{"compound": "InBSb2", "space_group": "#160", "method": "LDA", "density of states within about 0.2 eV of the Fermi level [states/eV per atom]": 0.199, "mean Fermi velocity [10⁵ m/s]": 4.603}
{"compound": "AuPb4P2", "space_group": "C2/m", "method": "HSE06", "density of states within about 0.2 eV of the Fermi level [states/eV per atom]": 0.274}
{"compound": "PdNiPtSi2", "space_group": "Pmc21", "system": "+2.4% biaxial strain in the (100) plane", "method": "rev-vdW-DF2", "density of states within about 0.2 eV of the Fermi level [states/eV per atom]": 0.210}
{"compound": "Mo2Au", "space_group": "#139", "system": "at 5 gigapascals", "method": "mBEEF", "density of states within about 0.2 eV of the Fermi level [states/eV per atom]": 0.639, "mean Fermi velocity [10⁵ m/s]": 5.927}
{"compound": "Nb3TiB2Sn2", "space_group": "#156", "method": "PBEsol+SOC", "density of states within about 0.2 eV of the Fermi level [states/eV per atom]": 0.496}
{"compound": "1T-VSe2", "space_group": "P-3m1", "method": "LDA", "density of states within about 0.2 eV of the Fermi level [states/eV per atom]": 0.765, "mean Fermi velocity [10⁵ m/s]": 2.800, "spin polarisation near the Fermi level [%]": -0.50, "largest spin moment on one atom [μB]": 0.448}
{"compound": "Ti3MoAl2", "space_group": "#123", "system": "at 4 gigapascals", "method": "PBEsol", "density of states within about 0.2 eV of the Fermi level [states/eV per atom]": 0.645}
{"compound": "UFeAs2", "space_group": "#129", "system": "+1% uniaxial deformation along [100]", "method": "LDA", "density of states within about 0.2 eV of the Fermi level [states/eV per atom]": 1.571, "largest spin moment on one atom [μB]": 0.000}